r2SCAN+rVV10 gives AuK$_3$Rb$_2$P$_2$ (space group P6$_3$/mmc, No. 194) a zz component of the Au electric-field-gradient tensor in its principal axis system of -63.1 ×10²¹ V/m² and an Au quadrupolar asymmetry parameter η$_Q$ of 0.00. r2SCAN meta-GGA predicts that Nd$_2$CuS$_2$O$_{14}$Te$_2$ (space group P$\bar{1}$, No. 2) (300 K) has a median mean free path of heat-carrying phonons of 22 nm. r2SCAN meta-GGA gives PbSr$_2$ (space group Pnma, No. 62) a polaronic electron mass of 0.073 m_e and a hole polaron effective mass of 0.19 m_e. r2SCAN meta-GGA gives La2Pd3AuZn4 (space group P-4m2) a zz component of the Au electric-field-gradient tensor in its principal axis system of 7.04 ×10²¹ V/m² and an Au quadrupolar asymmetry parameter η$_Q$ of 0.00. r2SCAN with HSE06 band edges gives manganese at the lead position in sodium orthoplumbate (Na$_4$PbO$_4$) (space group P$\bar{1}$, No. 2) (in the growth limit that most favours this defect) (remark: further charges may be stable) an energy of defect formation with the Fermi level at the gap centre of -1.16 eV. r2SCAN+rVV10 predicts that the Sb (0001)/Sc-ended ScB$_2$ (0001) interface has a metal–substrate work of adhesion W$_a$ (not exceeding 2σ_metal) of 0.43 J m⁻². r2SCAN+rVV10 with HSE06 band edges gives I-42d ZnSnAs2(101) on I-42d AgInS2(101), fit 2 (remark: this method missed its lab check) a valence band offset E$_v$(film) − E$_v$(substrate) of 0.58 eV and a conduction band offset E$_c$(film) − E$_c$(substrate) of -0.23 eV. r2SCAN meta-GGA predicts that PtCa$_3$Ba (space group Pm$\bar{3}$m, No. 221) has a zz component of the Ca electric-field-gradient tensor in its principal axis system of -5.34 ×10²¹ V/m², a magnitude of e²qQ/h at the Ca site of 5.27 MHz and a maximum calcium nuclear quadrupole resonance (NQR) frequency of 1.13 MHz.